| crystal | functional | remark | E_elec(products) − E_elec(reactants) [eV] | reaction free energy at 200 °C with each gas at 1 bar [eV] | reaction free energy at 300 °C with each gas at 1 bar [eV] | reaction free energy at 400 °C with each gas at 1 bar [eV] |
|---|---|---|---|---|---|---|
| reaction Ru(C2H5)Cp(CO)2(g) + 5/2 HCHO(g) → Ru(s) + 7/2 C2H2(g) + 9/2 CO(g) + 4 H2(g) | RPBE//rev-vdW-DF2 | this method missed its lab check, putting depositions too far uphill | 10.08 | 3.13 | 1.92 | 0.70 |